- Pt5S4Se3Te3 in P1, Cl substituting for S (site 4 of 4), 1 in 8: rVV10 substitution energy -0.13 eV
- zinc-blende cadmium selenide in #216, In dopant on a Cd site (In(Cd)), sublattice concentration 1/16: DFT-PBEsol lattice parameter a 6.112 angstrom, mean dopant–neighbour distance over the 4 closest atoms 2.698 angstrom, relative variation of the volume per atom 1.103 %
- iridium palladium silicide IrPdSi2 in #26, (110) facet, 9.0 Å thin film: BEEF-vdW calculated bandgap 0.00 eV
- ZnIn11As10Sb2 in Fmm2: r²SCAN+rVV10 (remark: doubtful) maximum site-projected spin moment 0.057 μ_B
- Hf3ZrSe3Te5 in #156, neutral vacancy on the Se sublattice (V(Se)) (site 1 of 3), calculated in a cell of 48 atoms: rVV10 near-Fermi-level density of states (DOS, window half-width ≈ 0.4 eV) 0.327 states/eV per atom
- SnSiO4 in #47: DFT (r2SCAN) D_calc 5.788 g/cc, mean nearest-neighbour distance 1.874 angstrom, lattice parameter a 2.947 angstrom, lattice parameter b 6.347 angstrom, lattice parameter c 6.466 angstrom, average bond length from Sn to its 6 closest atoms 1.998 angstrom
- HfZrSn in Pnma: MACE-MPA-0 (machine-learned potential) lowest optical phonon frequency at Γ (imaginary shown as negative) 45.57 cm^-1
- YIrSi3 in I4mm: BLYP (remark: doubtful: it includes the strain energy of another functional's geometry) formation energy -0.59 eV atom⁻¹
- cesium magnesium silicide Cs2MgSi in #63: DFT-PBEsol formation energy 0.04 eV atom⁻¹
- intermetallic FePt4Ni3(100) in #139, 5.7 Å thin film: DFT-PBEsol E_vac − E_F 5.35 eV
- intermetallic IrPt7 in #225: DFT (r2SCAN) lattice parameter a 7.855 angstrom
- InAl5P2As4 in #6, Cd dopant on an In site (Cd(In)), sublattice concentration 1/4: r²SCAN+rVV10 (remark: doubtful: the moment doesn't fit the electron count, so bands are partly filled on this k-mesh) net spin magnetization integrated over the cell 0.750 μ_B, maximum site-projected spin moment 0.102 μ_B
- strontium cobalt platinum oxide Sr2CoPtO6, slab model of the (100) surface, roughly 8 Å in thickness, outermost O sites occupied by Se: DFT (r2SCAN) E_vac − E_F 5.73 eV
- CoSnO3 (cobalt metastannate) in #148: PBEsol+U (remark: doubtful: the run may have ended in a false, metastable or unconverged electronic or spin state) near-Fermi-level density of states (DOS, window half-width ≈ 0.4 eV) 0.518 states/eV per atom, spin polarization around the Fermi energy -99.69 %
- intermetallic VMo8(110) in #139, 13.2 Å thin film: r²SCAN+SOC E_vac − E_F 4.56 eV
- Pd6ZnIn5 in C2/m, (010) surface, 13.7 Å film: hybrid DFT (HSE06) calculated bandgap 0.00 eV
- Sc4BBrCl4 in C2/m: hybrid DFT (HSE06) near-Fermi-level density of states (DOS, window half-width ≈ 0.2 eV) 0.330 states/eV per atom
- zinc copper tin oxide ZnCuSn2O6 in #146: DFT (r2SCAN) D_calc 6.740 g/cc, mean nearest-neighbour distance 2.039 angstrom, lattice parameter a 5.303 angstrom, lattice parameter c 14.03 angstrom, average bond length from Zn to its 6 closest atoms 2.162 angstrom, average bond length from Cu to its 6 closest atoms 2.129 angstrom
- intermetallic Ta2Ru3Al(101) in #123, 11.8 Å thin film: hybrid DFT (HSE06) (remark: doubtful: it includes the strain energy of another functional's geometry) surface energy per unit area 2.99 J m-2
- Na2TiTeO6 in #146, S dopant on an O site (S(O)) (site 2 of 2), sublattice concentration 1/18: DSH calculated widest band gap in the vicinity of the Fermi level 4.689 eV, calculated highest occupied to lowest unoccupied eigenvalue gap 4.689 eV
- barium manganese platinum oxide BaMnPtO6 in #149, (11-20) facet, 7.7 Å thin film: LDA+U total magnetic moment per atom 0.21 μB/atom
- Hf4BiAsP2 in #187: DFT-PBEsol (remark: without LO-TO splitting) highest phonon wavenumber at q = 0 (without LO–TO splitting) 389 cm^-1
- cobalt iridium germanide CoIrGe2 in #4: SG4 (remark: doubtful: it includes the strain energy of another functional's geometry) mixing energy relative to CoGe and IrGe in the P213 structure 20.36 meV/atom
- yttrium copper silicide YCuSi in #129: hybrid DFT (HSE06) near-Fermi-level density of states (DOS, window half-width ≈ 0.4 eV) 0.258 states/eV per atom
- intermetallic Zr8Bi in #139: DFT-PBEsol near-Fermi-level density of states (DOS, window half-width ≈ 0.2 eV) 1.062 states/eV per atom, shear modulus (VRH average) 32.68 GPa, isotropic Young's modulus in the Voigt–Reuss–Hill (VRH) scheme 88.30 GPa, c11 130.9 GPa, c12 78.83 GPa, c13 89.65 GPa
- CsKAgSb in P21/m, Bi substituting for Sb, 1 in 8: B1WC calculated widest band gap in the vicinity of the Fermi level 1.767 eV, calculated highest occupied to lowest unoccupied eigenvalue gap 1.767 eV
- full-Heusler HfCo2Ga, neutral Co-on-Ga antisite defect (Co(Ga)), 32-atom host supercell, chemical potentials taken from the elemental phases: DFT (LDA) (remark: doubtful) defect formation energy 2.00 eV
- intermetallic Sc2Ru3In in #65, neutral In-on-Sc antisite defect (In(Sc)), calculated in a cell of 24 atoms: DFT (r2SCAN) mean radial displacement of the defect's first coordination shell (positive outward) -0.001 angstrom, largest atomic shift in the host crystal 0.058 angstrom
- tungsten titanium oxide WTiO4 in #26, (110) facet, 3.6 Å thin film: DFT-PBEsol surface energy per unit area 0.51 J m-2
- copper titanium chromium sulfide Cu2Ti3CrS8 in #166, neutral Cr-on-Ti antisite defect (Cr(Ti)), calculated in a cell of 28 atoms: DFT-PBEsol (remark: not the ground state) near-Fermi-level density of states (DOS, window half-width ≈ 0.4 eV) 0.358 states/eV per atom, maximum site-projected spin moment 2.572 μ_B
- yttrium scandium indium nitride Y4Sc3InN8 in #160, neutral vacancy on the N sublattice (V(N)) (site 5 of 8), calculated in a cell of 48 atoms: TM calculated widest band gap in the vicinity of the Fermi level 0.619 eV, calculated highest occupied to lowest unoccupied eigenvalue gap 0.000 eV
- intermetallic Sc5PdGa4 in #123: DFT (r2SCAN) average volume per atom 18.5 Å³/atom